Simulation summary

gas-phase abstraction Rh(EtCp)(cod) + OH → Rh(cyclo[CH2CH2CHCHCH2CHCHCH])(EtCp) + H2O, cod: 1,5-cyclooctadiene / ωB97X-D3(BJ) / length of the reacting C–H bond in the first reactant: 1.10 Å / Mayer's bond order for the reacting carbon-hydrogen bond in the first-listed reactant: 0.93 / Hirshfeld partial charge on the Rh atom of the first reactant: 0.35 e / first-reactant Hirshfeld net charge on the reacting C: -0.08 e